Crystal & Symmetry & Theory & Remark & K/μ & Longitudinal speed of sound [km s⁻¹] & Shear sound velocity [km s⁻¹] & Average elastic wave velocity v_m [km s⁻¹] & Debye temperature (Θ_D) [K] & Amorphous limit of the lattice thermal conductivity [W/(m·K)] \\
\hline
tetragonal Ca2Pd4Sn3As & P-4m2 & r2SCAN & metallic, and in good metals electrons carry most of the heat & 8.72 & 3.73 & 1.18 & 1.34 & 143 & 0.43 \\
MgNi6Ge6 & P6/mmm & r2SCAN & metallic, and in good metals electrons carry most of the heat & 2.55 & 5.40 & 2.74 & 3.07 & 387 & 1.1 \\
CaAg3O(PO4)3 & P21/m & r2SCAN & - & 3.06 & 4.96 & 2.37 & 2.66 & 339 & 0.99 \\
monoclinic Na2In2B2P4O16(OH)2 & P2_1/c & r2SCAN & - & 1.78 & 5.81 & 3.29 & 3.66 & 488 & 1.4 \\